Computed values

| formula | symmetry | case | method | remark | result | experiment |
|---|---|---|---|---|---|---|
| Cd₂Ru | I4/mcm | in the RuSn₂ lattice | r²SCAN | - | resistivity times mean free path, ρλ (in the basal plane) 10.19 10⁻¹⁶ Ω m²; resistivity times mean free path, ρλ (along c) 13.82 10⁻¹⁶ Ω m² | - |
| GeO2 | Pa-3 | - | revM11 | - | calculated band gap 8.82 eV | GeO2 (amorphous): optical gap = 5.63 eV |
| TiZnN₂ | I4̄2d | - | PBEsol | - | mean electron effective mass 0.70 m_e | - |
| TlLuK₂I₆ | R3 | - | r²SCAN | - | hole mass (harmonic mean over directions) 1.377 m_e | - |
| BiCd₂Mg₂Li₄Sb₃ | Fmm2 | - | HSE06 | - | calculated band gap 1.27 eV | - |
| SnHfGe₂O₈ | P2/m | - | r²SCAN | - | formation energy -2.25 eV/atom | - |
| InAgSb | Ima2 | - | AM05 | - | density of states within about 0.2 eV of the Fermi level 0.419 states/eV per atom | - |
| Ir₂Mn | Cmmm | +1.2% uniaxial strain parallel to [010] | PBEsol | without LO-TO splitting | highest zone-center phonon frequency 241 cm-1 | - |